Relaxed structures from a DFT study of these cases:
- tricarbonyl(trimethylenemethane)ruthenium adsorbed on a full inhibitor layer of trimethoxy(phenyl)silane (bound by SiPh(OMe)3 → SiC8H11O2* + CH3O*; 1.1 per nm²) on bare TiN(100)
- the reaction [CH3O]* + Ru(tmm)(CO)3 → [CH3O]Ru(tmm)(CO)2* + CO (Ru(tmm)(CO)3 = tricarbonyl(trimethylenemethane)ruthenium) at a full inhibitor layer of trimethoxy(phenyl)silane (bound by SiPh(OMe)3 → SiC8H11O2* + CH3O*; 1.1 per nm²) on bare TiN(100)
- tricarbonyl(trimethylenemethane)ruthenium adsorbed on a full inhibitor layer of trimethoxy(phenyl)silane (bound by SiPh(OMe)3 → SiC8H11O2* + CH3O*; 1.1 per nm²), less one molecule per cell, on bare TiN(100)
- the reaction Ru(tmm)(CO)3 → Ru(tmm)(CO)2* + CO* (Ru(tmm)(CO)3 = tricarbonyl(trimethylenemethane)ruthenium) at a full inhibitor layer of trimethoxy(phenyl)silane (bound by SiPh(OMe)3 → SiC8H11O2* + CH3O*; 1.1 per nm²), less one molecule per cell, on bare TiN(100)

They can include metastable forms and reference structures, such as a clean host or a free molecule. Learned potentials proposed many of the starting structures, and made any amorphous part.

A slab (C24H34N80O8RuSi2Ti80), relaxed in r2SCAN+rVV10 with the first 80 atoms held:
229
Lattice="13.3585 0 0 0 13.3585 0 0 0 27.5" pbc="T T F"
N 0 0 6
N 6.679 0 6
Ti 4.676 0.668 6
Ti 11.355 0.668 6
N 2.672 1.336 6
N 9.351 1.336 6
Ti 0.668 2.004 6
Ti 7.347 2.004 6
N 5.343 2.672 6
N 12.023 2.672 6
Ti 3.34 3.34 6
Ti 10.019 3.34 6
N 1.336 4.008 6
N 8.015 4.008 6
Ti 6.011 4.676 6
Ti 12.691 4.676 6
N 4.008 5.343 6
N 10.687 5.343 6
Ti 2.004 6.011 6
Ti 8.683 6.011 6
N 0 6.679 6
N 6.679 6.679 6
Ti 4.676 7.347 6
Ti 11.355 7.347 6
N 2.672 8.015 6
N 9.351 8.015 6
Ti 0.668 8.683 6
Ti 7.347 8.683 6
N 5.343 9.351 6
N 12.023 9.351 6
Ti 3.34 10.019 6
Ti 10.019 10.019 6
N 1.336 10.687 6
N 8.015 10.687 6
Ti 6.011 11.355 6
Ti 12.691 11.355 6
N 4.008 12.023 6
N 10.687 12.023 6
Ti 2.004 12.691 6
Ti 8.683 12.691 6
Ti 0 0 8.112
Ti 6.679 0 8.112
N 4.676 0.668 8.112
N 11.355 0.668 8.112
Ti 2.672 1.336 8.112
Ti 9.351 1.336 8.112
N 0.668 2.004 8.112
N 7.347 2.004 8.112
Ti 5.343 2.672 8.112
Ti 12.023 2.672 8.112
N 3.34 3.34 8.112
N 10.019 3.34 8.112
Ti 1.336 4.008 8.112
Ti 8.015 4.008 8.112
N 6.011 4.676 8.112
N 12.691 4.676 8.112
Ti 4.008 5.343 8.112
Ti 10.687 5.343 8.112
N 2.004 6.011 8.112
N 8.683 6.011 8.112
Ti 0 6.679 8.112
Ti 6.679 6.679 8.112
N 4.676 7.347 8.112
N 11.355 7.347 8.112
Ti 2.672 8.015 8.112
Ti 9.351 8.015 8.112
N 0.668 8.683 8.112
N 7.347 8.683 8.112
Ti 5.343 9.351 8.112
Ti 12.023 9.351 8.112
N 3.34 10.019 8.112
N 10.019 10.019 8.112
Ti 1.336 10.687 8.112
Ti 8.015 10.687 8.112
N 6.011 11.355 8.112
N 12.691 11.355 8.112
Ti 4.008 12.023 8.112
Ti 10.687 12.023 8.112
N 2.004 12.691 8.112
N 8.683 12.691 8.112
N 6.683 0.004 10.224
N 13.354 0 10.239
Ti 4.669 0.643 10.196
Ti 11.351 0.667 10.17
N 2.672 1.335 10.233
N 9.358 1.335 10.243
Ti 0.652 1.978 10.225
Ti 7.368 2.023 10.219
N 5.344 2.666 10.229
N 12.012 2.664 10.244
Ti 9.997 3.329 10.232
Ti 3.339 3.354 10.219
N 1.332 4.003 10.233
Ti 6.026 4.684 10.22
Ti 12.689 4.665 10.222
N 4.013 5.34 10.232
N 10.686 5.341 10.235
Ti 2.018 6.022 10.224
Ti 8.674 5.987 10.215
N 6.677 6.681 10.231
N 13.355 6.677 10.235
Ti 11.349 7.35 10.201
N 2.673 8.022 10.241
N 9.356 8.015 10.235
Ti 0.682 8.68 10.227
Ti 7.346 8.677 10.211
N 5.344 9.345 10.239
N 12.027 9.355 10.239
Ti 3.354 10.024 10.236
Ti 10.029 10.04 10.234
N 1.334 10.688 10.241
N 8.015 10.693 10.235
Ti 5.992 11.354 10.221
Ti 12.677 11.384 10.235
Ti 2.011 12.684 10.222
Ti 8.704 12.705 10.233
N 8.013 4.009 10.264
Ti 4.665 7.343 10.258
N 4.005 12.02 10.269
N 10.689 12.034 10.254
Ti 2.683 1.364 12.219
Ti 5.377 2.654 12.206
Ti 12.073 2.753 12.238
Ti 1.326 3.999 12.22
Ti 10.662 5.355 12.222
Ti 6.794 6.663 12.224
Ti 13.34 6.65 12.223
Ti 9.369 8.055 12.227
Ti 12.052 9.337 12.226
Ti 5.394 9.452 12.237
Ti 1.339 10.69 12.229
Ti 8.024 10.679 12.22
Ti 6.662 13.318 12.212
N 4.676 0.685 12.313
Ti 9.214 1.393 12.289
N 10.025 3.348 12.346
N 6.007 4.681 12.334
Ti 3.959 5.201 12.261
Ti 2.546 8.065 12.278
N 7.354 8.684 12.348
N 6.022 11.357 12.348
Ti 10.655 11.912 12.306
N 2.017 12.693 12.35
Ti 0.088 13.337 12.28
N 0.675 2.007 12.373
N 7.314 1.994 12.368
N 3.34 3.311 12.393
N 12.686 4.68 12.396
N 1.995 6.001 12.363
N 8.703 6.031 12.351
N 11.355 7.344 12.384
N 0.647 8.681 12.409
N 3.345 10.023 12.382
N 10.025 10.009 12.415
N 12.694 11.349 12.373
Ti 3.983 12.046 12.428
N 8.676 12.685 12.354
Ti 8.002 4.021 12.519
N 4.678 7.346 12.545
N 11.384 0.726 12.782
Si 4.45 7.161 14.215
Si 10.965 0.571 14.419
O 9.43 1.226 14.45
O 8.017 4.085 14.419
H 6.299 12.572 14.382
H 11.855 3.306 14.537
O 4.2 5.55 14.492
O 2.964 7.858 14.521
O 4.259 12.27 14.541
O 0.288 13.192 14.525
O 10.745 12.292 14.651
H 5.343 0.662 14.849
H 9.736 5.161 14.855
H 5.737 4.267 15.047
C 5.423 12.928 14.958
C 5.862 7.911 15.129
H 5.043 9.928 15.099
H 11.096 10.347 15.132
C 1.317 13.016 15.063
H 7.038 6.084 15.183
H 1.844 6.232 15.166
H 7.663 1.753 15.311
C 9.062 4.386 15.277
C 7.035 7.162 15.331
H 1.063 7.835 15.267
C 5.921 9.308 15.28
C 12.215 2.827 15.449
C 4.765 4.608 15.415
C 1.994 7.286 15.409
H 8.125 0.03 15.518
C 8.484 1.062 15.5
H 9.683 3.509 15.49
H 4.071 3.774 15.493
C 11.327 11.337 15.53
C 7.113 9.929 15.648
H 12.41 11.455 15.58
C 8.224 7.791 15.693
C 11.872 1.504 15.75
H 9.119 7.2 15.848
H 2.942 9.777 15.775
H 7.144 11.004 15.773
C 8.259 9.171 15.857
H 13.231 4.619 16.04
H 5.647 12.715 16.011
H 9.181 9.659 16.147
H 1.175 10.189 16.066
Ru 2.754 12.574 16.092
H 8.687 4.775 16.236
C 12.975 3.602 16.316
C 2.218 10.414 16.264
H 4.881 5.073 16.397
H 2.324 7.396 16.444
H 8.951 1.304 16.46
H 10.894 11.432 16.53
C 3.181 0.971 16.639
C 12.278 0.999 16.989
O 3.323 2.017 17.107
H 4.69 10.786 17.259
H 12.033 13.339 17.269
C 0.032 3.068 17.53
C 2.554 11.059 17.494
C 3.917 11.418 17.68
H 0.56 11.898 17.714
C 13.026 1.771 17.87
C 1.615 12.078 17.887
H 0.638 3.658 18.207
H 4.188 12.004 18.55
H 13.341 1.352 18.819
H 1.846 12.689 18.751

A slab (C16H20N80O6RuSiTi80), relaxed in r2SCAN+rVV10 with the first 80 atoms held:
204
Lattice="13.3585 0 0 0 13.3585 0 0 0 25" pbc="T T F"
N 0 0 6
N 6.679 0 6
Ti 4.676 0.668 6
Ti 11.355 0.668 6
N 2.672 1.336 6
N 9.351 1.336 6
Ti 0.668 2.004 6
Ti 7.347 2.004 6
N 5.343 2.672 6
N 12.023 2.672 6
Ti 3.34 3.34 6
Ti 10.019 3.34 6
N 1.336 4.008 6
N 8.015 4.008 6
Ti 6.011 4.676 6
Ti 12.691 4.676 6
N 4.008 5.343 6
N 10.687 5.343 6
Ti 2.004 6.011 6
Ti 8.683 6.011 6
N 0 6.679 6
N 6.679 6.679 6
Ti 4.676 7.347 6
Ti 11.355 7.347 6
N 2.672 8.015 6
N 9.351 8.015 6
Ti 0.668 8.683 6
Ti 7.347 8.683 6
N 5.343 9.351 6
N 12.023 9.351 6
Ti 3.34 10.019 6
Ti 10.019 10.019 6
N 1.336 10.687 6
N 8.015 10.687 6
Ti 6.011 11.355 6
Ti 12.691 11.355 6
N 4.008 12.023 6
N 10.687 12.023 6
Ti 2.004 12.691 6
Ti 8.683 12.691 6
Ti 0 0 8.112
Ti 6.679 0 8.112
N 4.676 0.668 8.112
N 11.355 0.668 8.112
Ti 2.672 1.336 8.112
Ti 9.351 1.336 8.112
N 0.668 2.004 8.112
N 7.347 2.004 8.112
Ti 5.343 2.672 8.112
Ti 12.023 2.672 8.112
N 3.34 3.34 8.112
N 10.019 3.34 8.112
Ti 1.336 4.008 8.112
Ti 8.015 4.008 8.112
N 6.011 4.676 8.112
N 12.691 4.676 8.112
Ti 4.008 5.343 8.112
Ti 10.687 5.343 8.112
N 2.004 6.011 8.112
N 8.683 6.011 8.112
Ti 0 6.679 8.112
Ti 6.679 6.679 8.112
N 4.676 7.347 8.112
N 11.355 7.347 8.112
Ti 2.672 8.015 8.112
Ti 9.351 8.015 8.112
N 0.668 8.683 8.112
N 7.347 8.683 8.112
Ti 5.343 9.351 8.112
Ti 12.023 9.351 8.112
N 3.34 10.019 8.112
N 10.019 10.019 8.112
Ti 1.336 10.687 8.112
Ti 8.015 10.687 8.112
N 6.011 11.355 8.112
N 12.691 11.355 8.112
Ti 4.008 12.023 8.112
Ti 10.687 12.023 8.112
N 2.004 12.691 8.112
N 8.683 12.691 8.112
N 6.68 0.004 10.239
N 13.357 0 10.237
Ti 4.675 0.674 10.215
N 2.679 1.337 10.235
N 9.348 1.341 10.243
Ti 0.67 2.001 10.217
Ti 7.351 2.029 10.232
N 5.342 2.674 10.237
N 12.016 2.671 10.242
Ti 3.349 3.341 10.224
Ti 9.993 3.336 10.23
N 1.342 4.011 10.237
Ti 6.032 4.67 10.232
Ti 12.692 4.669 10.227
N 4.014 5.342 10.242
N 10.683 5.344 10.237
Ti 2.004 6.014 10.217
Ti 8.663 5.987 10.219
N -0.001 6.679 10.237
N 6.678 6.677 10.236
Ti 4.682 7.342 10.228
Ti 11.353 7.347 10.209
N 2.674 8.013 10.238
N 9.349 8.008 10.237
Ti 0.669 8.682 10.209
Ti 7.344 8.672 10.216
N 5.344 9.349 10.235
N 12.024 9.348 10.234
Ti 3.343 10.012 10.212
Ti 10.022 10.031 10.231
N 1.336 10.686 10.238
N 8.014 10.687 10.236
Ti 6.011 11.351 10.211
Ti 12.677 11.364 10.236
N 4.009 12.022 10.237
N 10.687 12.025 10.237
Ti 2.001 12.693 10.228
Ti 8.702 12.704 10.236
Ti 11.355 0.666 10.263
N 8.011 4.011 10.272
Ti 2.684 1.356 12.232
Ti 12.085 2.774 12.237
Ti 1.353 4.009 12.231
Ti 3.997 5.345 12.227
Ti 10.673 5.358 12.225
Ti 0.004 6.667 12.231
Ti 2.669 8.016 12.23
Ti 9.357 8.032 12.223
Ti 12.047 9.323 12.223
Ti 5.34 9.355 12.226
Ti 1.342 10.667 12.224
Ti 7.991 10.679 12.223
Ti 3.998 12.023 12.227
Ti 0.118 13.338 12.237
Ti 6.658 13.327 12.222
Ti 9.225 1.404 12.277
Ti 5.354 2.656 12.264
N 10.031 3.355 12.337
N 8.691 6.032 12.348
Ti 6.686 6.696 12.259
Ti 10.647 11.88 12.275
N 4.675 0.658 12.374
N 0.678 2.01 12.354
N 7.324 1.998 12.375
N 3.338 3.347 12.381
N 5.994 4.691 12.359
N 12.698 4.69 12.397
N 2.012 6.015 12.381
N 11.357 7.345 12.385
N 4.667 7.352 12.383
N 0.673 8.676 12.389
N 7.343 8.69 12.365
N 3.341 10.012 12.387
N 10.012 9.99 12.409
N 12.703 11.344 12.389
N 6.005 11.35 12.39
N 2.021 12.683 12.396
N 8.669 12.687 12.373
Ti 8 4.047 12.517
N 11.366 0.67 12.564
Si 11.123 0.516 14.235
O 8.074 4.072 14.42
O 9.708 1.338 14.508
O 10.795 12.275 14.541
O 5.283 2.652 14.685
H 10.077 4.489 14.731
O 6.7 6.849 14.693
H 12.237 10.886 15.049
H 0.433 12.784 15.063
C 12.558 1.204 15.169
C 9.082 4.595 15.207
C 0.41 0.496 15.255
H 8.283 0.09 15.351
H 7.979 1.857 15.435
C 12.577 2.588 15.411
H 11.652 3.155 15.353
C 5.149 3.581 15.355
H 8.937 5.668 15.409
C 6.052 6.196 15.385
C 8.732 1.074 15.518
C 11.36 11.372 15.486
H 2.531 0.593 15.606
C 1.602 1.153 15.553
C 0.41 3.245 15.707
O 2.264 6.236 15.7
H 10.608 10.618 15.72
C 1.602 2.528 15.768
H 0.41 4.316 15.875
C 3.288 5.784 15.943
H 2.531 3.042 15.989
H 9.141 4.073 16.176
H 11.649 11.9 16.397
H 9.198 1.102 16.507
Ru 4.986 5.089 16.499
H 6.821 3.404 17.878
C 6.592 4.462 17.926
H 7.441 5.133 17.933
H 4.428 2.938 18.312
C 4.256 4.007 18.341
C 5.08 6.276 18.41
H 5.898 6.984 18.437
C 5.369 4.882 18.538
H 3.276 4.324 18.677
H 4.118 6.642 18.747

A slab (C16H20N80O6RuSiTi80), relaxed in r2SCAN+rVV10 with the first 80 atoms held:
204
Lattice="13.3585 0 0 0 13.3585 0 0 0 25" pbc="T T F"
N 0 0 6
N 6.679 0 6
Ti 4.676 0.668 6
Ti 11.355 0.668 6
N 2.672 1.336 6
N 9.351 1.336 6
Ti 0.668 2.004 6
Ti 7.347 2.004 6
N 5.343 2.672 6
N 12.023 2.672 6
Ti 3.34 3.34 6
Ti 10.019 3.34 6
N 1.336 4.008 6
N 8.015 4.008 6
Ti 6.011 4.676 6
Ti 12.691 4.676 6
N 4.008 5.343 6
N 10.687 5.343 6
Ti 2.004 6.011 6
Ti 8.683 6.011 6
N 0 6.679 6
N 6.679 6.679 6
Ti 4.676 7.347 6
Ti 11.355 7.347 6
N 2.672 8.015 6
N 9.351 8.015 6
Ti 0.668 8.683 6
Ti 7.347 8.683 6
N 5.343 9.351 6
N 12.023 9.351 6
Ti 3.34 10.019 6
Ti 10.019 10.019 6
N 1.336 10.687 6
N 8.015 10.687 6
Ti 6.011 11.355 6
Ti 12.691 11.355 6
N 4.008 12.023 6
N 10.687 12.023 6
Ti 2.004 12.691 6
Ti 8.683 12.691 6
Ti 0 0 8.112
Ti 6.679 0 8.112
N 4.676 0.668 8.112
N 11.355 0.668 8.112
Ti 2.672 1.336 8.112
Ti 9.351 1.336 8.112
N 0.668 2.004 8.112
N 7.347 2.004 8.112
Ti 5.343 2.672 8.112
Ti 12.023 2.672 8.112
N 3.34 3.34 8.112
N 10.019 3.34 8.112
Ti 1.336 4.008 8.112
Ti 8.015 4.008 8.112
N 6.011 4.676 8.112
N 12.691 4.676 8.112
Ti 4.008 5.343 8.112
Ti 10.687 5.343 8.112
N 2.004 6.011 8.112
N 8.683 6.011 8.112
Ti 0 6.679 8.112
Ti 6.679 6.679 8.112
N 4.676 7.347 8.112
N 11.355 7.347 8.112
Ti 2.672 8.015 8.112
Ti 9.351 8.015 8.112
N 0.668 8.683 8.112
N 7.347 8.683 8.112
Ti 5.343 9.351 8.112
Ti 12.023 9.351 8.112
N 3.34 10.019 8.112
N 10.019 10.019 8.112
Ti 1.336 10.687 8.112
Ti 8.015 10.687 8.112
N 6.011 11.355 8.112
N 12.691 11.355 8.112
Ti 4.008 12.023 8.112
Ti 10.687 12.023 8.112
N 2.004 12.691 8.112
N 8.683 12.691 8.112
N 6.679 0.004 10.239
N 13.356 0 10.238
Ti 4.674 0.675 10.216
N 2.678 1.338 10.235
N 9.348 1.341 10.243
Ti 0.67 2 10.218
Ti 7.351 2.029 10.232
N 5.342 2.674 10.237
N 12.016 2.671 10.242
Ti 3.348 3.342 10.225
Ti 9.993 3.336 10.229
N 1.342 4.011 10.237
Ti 6.032 4.671 10.232
Ti 12.692 4.669 10.227
N 4.014 5.342 10.241
N 10.683 5.344 10.237
Ti 2.005 6.014 10.219
Ti 8.664 5.987 10.219
N -0.001 6.679 10.237
N 6.679 6.677 10.235
Ti 4.681 7.342 10.228
Ti 11.353 7.348 10.209
N 2.674 8.013 10.238
N 9.349 8.009 10.236
Ti 0.669 8.681 10.21
Ti 7.344 8.672 10.216
N 5.344 9.348 10.235
N 12.024 9.348 10.234
Ti 3.343 10.012 10.212
Ti 10.023 10.032 10.232
N 1.336 10.685 10.238
N 8.013 10.686 10.236
Ti 6.01 11.351 10.211
Ti 12.677 11.364 10.236
N 4.008 12.022 10.237
N 10.688 12.026 10.236
Ti 2 12.693 10.229
Ti 8.701 12.704 10.236
Ti 11.355 0.666 10.256
N 8.011 4.011 10.272
Ti 2.684 1.356 12.232
Ti 12.083 2.774 12.235
Ti 1.352 4.009 12.231
Ti 3.997 5.345 12.229
Ti 10.673 5.359 12.226
Ti 0.003 6.668 12.232
Ti 2.668 8.017 12.23
Ti 9.357 8.033 12.222
Ti 12.047 9.324 12.223
Ti 5.34 9.355 12.226
Ti 1.342 10.666 12.224
Ti 7.991 10.68 12.223
Ti 3.997 12.022 12.227
Ti 0.119 13.337 12.239
Ti 6.657 13.327 12.222
Ti 9.225 1.402 12.277
Ti 5.354 2.659 12.264
N 10.032 3.355 12.337
N 8.691 6.032 12.348
Ti 6.684 6.694 12.258
Ti 10.647 11.88 12.275
N 4.674 0.657 12.374
N 0.677 2.011 12.355
N 7.324 1.998 12.376
N 3.338 3.346 12.382
N 5.995 4.69 12.359
N 12.697 4.689 12.4
N 2.012 6.015 12.381
N 11.357 7.345 12.385
N 4.668 7.352 12.383
N 0.673 8.676 12.39
N 7.343 8.69 12.364
N 3.341 10.012 12.388
N 10.012 9.991 12.408
N 12.703 11.344 12.39
N 6.005 11.351 12.39
N 2.022 12.683 12.396
N 8.668 12.687 12.371
Ti 8.002 4.046 12.517
N 11.366 0.671 12.569
Si 11.117 0.51 14.238
O 8.076 4.075 14.422
O 9.706 1.338 14.512
O 10.784 12.269 14.537
O 5.278 2.618 14.708
H 10.084 4.462 14.737
O 6.721 6.881 14.697
H 12.237 10.889 15.047
H 0.413 12.746 15.015
C 0.402 0.453 15.236
C 12.557 1.176 15.181
C 9.088 4.604 15.201
C 5.114 3.586 15.312
C 6.021 6.221 15.329
H 8.286 0.093 15.367
H 7.973 1.86 15.43
H 11.672 3.128 15.429
H 8.961 5.686 15.366
C 1.604 1.089 15.542
C 8.729 1.081 15.523
C 12.591 2.55 15.467
C 11.349 11.36 15.479
H 2.527 0.517 15.564
O 2.179 6.252 15.647
H 10.603 10.596 15.694
C 1.619 2.456 15.804
C 0.433 3.185 15.777
C 3.213 5.806 15.857
H 2.553 2.955 16.03
H 0.443 4.249 15.981
H 9.129 4.114 16.187
Ru 4.918 5.123 16.414
H 11.621 11.882 16.4
H 9.194 1.124 16.512
H 6.74 3.466 17.838
C 6.508 4.523 17.867
H 7.356 5.197 17.872
H 4.347 3 18.252
C 4.17 4.069 18.259
C 4.985 6.341 18.301
H 5.801 7.053 18.326
C 5.278 4.95 18.458
H 3.184 4.386 18.577
H 4.018 6.711 18.619

A slab (C16H20N80O6RuSiTi80), relaxed in r2SCAN+rVV10 with the first 80 atoms held:
204
Lattice="13.3585 0 0 0 13.3585 0 0 0 25" pbc="T T F"
N 0 0 6
N 6.679 0 6
Ti 4.676 0.668 6
Ti 11.355 0.668 6
N 2.672 1.336 6
N 9.351 1.336 6
Ti 0.668 2.004 6
Ti 7.347 2.004 6
N 5.343 2.672 6
N 12.023 2.672 6
Ti 3.34 3.34 6
Ti 10.019 3.34 6
N 1.336 4.008 6
N 8.015 4.008 6
Ti 6.011 4.676 6
Ti 12.691 4.676 6
N 4.008 5.343 6
N 10.687 5.343 6
Ti 2.004 6.011 6
Ti 8.683 6.011 6
N 0 6.679 6
N 6.679 6.679 6
Ti 4.676 7.347 6
Ti 11.355 7.347 6
N 2.672 8.015 6
N 9.351 8.015 6
Ti 0.668 8.683 6
Ti 7.347 8.683 6
N 5.343 9.351 6
N 12.023 9.351 6
Ti 3.34 10.019 6
Ti 10.019 10.019 6
N 1.336 10.687 6
N 8.015 10.687 6
Ti 6.011 11.355 6
Ti 12.691 11.355 6
N 4.008 12.023 6
N 10.687 12.023 6
Ti 2.004 12.691 6
Ti 8.683 12.691 6
Ti 0 0 8.112
Ti 6.679 0 8.112
N 4.676 0.668 8.112
N 11.355 0.668 8.112
Ti 2.672 1.336 8.112
Ti 9.351 1.336 8.112
N 0.668 2.004 8.112
N 7.347 2.004 8.112
Ti 5.343 2.672 8.112
Ti 12.023 2.672 8.112
N 3.34 3.34 8.112
N 10.019 3.34 8.112
Ti 1.336 4.008 8.112
Ti 8.015 4.008 8.112
N 6.011 4.676 8.112
N 12.691 4.676 8.112
Ti 4.008 5.343 8.112
Ti 10.687 5.343 8.112
N 2.004 6.011 8.112
N 8.683 6.011 8.112
Ti 0 6.679 8.112
Ti 6.679 6.679 8.112
N 4.676 7.347 8.112
N 11.355 7.347 8.112
Ti 2.672 8.015 8.112
Ti 9.351 8.015 8.112
N 0.668 8.683 8.112
N 7.347 8.683 8.112
Ti 5.343 9.351 8.112
Ti 12.023 9.351 8.112
N 3.34 10.019 8.112
N 10.019 10.019 8.112
Ti 1.336 10.687 8.112
Ti 8.015 10.687 8.112
N 6.011 11.355 8.112
N 12.691 11.355 8.112
Ti 4.008 12.023 8.112
Ti 10.687 12.023 8.112
N 2.004 12.691 8.112
N 8.683 12.691 8.112
N 6.676 0.001 10.242
Ti 4.665 0.648 10.211
Ti 11.342 0.671 10.248
N 2.675 1.334 10.24
N 9.346 1.337 10.234
Ti 0.663 1.995 10.215
Ti 7.364 2.031 10.217
N 5.341 2.671 10.236
N 12.013 2.667 10.242
Ti 9.993 3.331 10.228
Ti 3.338 3.351 10.217
N 1.337 4.009 10.23
Ti 6.039 4.68 10.208
Ti 12.689 4.66 10.23
N 4.016 5.345 10.235
N 10.687 5.343 10.234
Ti 2.007 6.026 10.211
Ti 8.678 5.981 10.203
N 6.675 6.684 10.236
N 13.356 6.682 10.241
Ti 4.642 7.362 10.248
Ti 11.351 7.354 10.202
N 9.348 8.011 10.233
Ti 0.705 8.684 10.242
Ti 7.343 8.68 10.217
N 12.034 9.347 10.238
Ti 3.343 10.014 10.243
Ti 10.027 10.034 10.227
N 8.008 10.689 10.24
Ti 5.974 11.349 10.222
Ti 12.683 11.36 10.23
N 4.009 12.021 10.224
N 10.688 12.027 10.245
Ti 2.027 12.666 10.237
Ti 8.697 12.699 10.238
N 0.003 13.355 10.241
N 8.012 4.011 10.262
N 2.67 8.02 10.258
N 5.341 9.347 10.263
N 1.34 10.684 10.268
Ti 2.689 1.363 12.23
Ti 5.361 2.673 12.221
Ti 12.08 2.772 12.249
Ti 1.343 3.989 12.224
Ti 4.003 5.324 12.228
Ti 10.67 5.358 12.217
Ti 6.683 6.679 12.225
Ti 13.347 6.667 12.226
Ti 9.349 8.037 12.221
Ti 12.035 9.322 12.225
Ti 8.003 10.687 12.226
Ti 0.097 13.35 12.228
Ti 6.652 13.339 12.222
N 4.686 0.713 12.313
Ti 9.21 1.396 12.271
N 10.021 3.358 12.337
N 6.002 4.687 12.335
N 1.982 5.962 12.284
N 8.69 6.03 12.337
N 4.723 7.333 12.342
Ti 5.388 9.336 12.291
Ti 1.289 10.679 12.313
N 6.037 11.348 12.331
Ti 10.665 11.89 12.288
N 0.672 2.004 12.367
N 7.316 2.008 12.367
N 3.344 3.341 12.389
N 12.69 4.693 12.383
N 11.349 7.342 12.381
N 0.645 8.673 12.396
N 7.354 8.679 12.384
N 3.337 9.995 12.364
N 10.015 9.996 12.412
N 12.694 11.351 12.364
Ti 3.999 12.016 12.394
N 1.999 12.71 12.369
N 8.668 12.683 12.369
Ti 2.682 7.969 12.456
N 11.354 0.682 12.604
Ti 8.011 4.049 12.555
Si 11.032 0.611 14.274
C 2.976 6.988 14.285
O 9.538 1.301 14.447
O 7.956 4.161 14.41
C 4.509 12.129 14.41
Ru 3.45 10.092 14.496
H 0.475 10.75 14.597
O 10.949 12.343 14.569
H 11.235 3.44 14.94
H 7.855 6.139 15.007
C 5.03 9.242 14.997
C 1.453 11.067 14.967
H 1.591 12.137 15.033
H 6.321 5.236 15.082
O 3.289 6.212 15.087
C 12.278 1.57 15.235
C 12.18 2.972 15.208
C 7.41 5.153 15.224
H 7.972 0.241 15.302
H 1.086 8.457 15.285
O 5.116 12.633 15.284
H 7.905 2.027 15.423
C 8.55 1.152 15.475
C 13.285 3.764 15.522
H 13.202 4.844 15.483
O 5.909 8.714 15.549
C 0.13 0.994 15.644
H 10.965 10.661 15.732
H 9.397 11.5 15.658
C 10.479 11.636 15.718
H 0.207 13.273 15.707
C 1.933 8.855 15.829
C 1.135 3.172 15.872
C 1.229 1.783 15.957
C 2.03 10.257 16.011
H 1.997 3.791 16.093
H 2.163 1.319 16.259
H 7.596 4.932 16.281
H 9.036 1.104 16.453
H 2.422 8.198 16.536
C 3.222 10.754 16.601
H 10.733 12.178 16.631
H 3.356 11.819 16.724
H 3.758 10.126 17.303
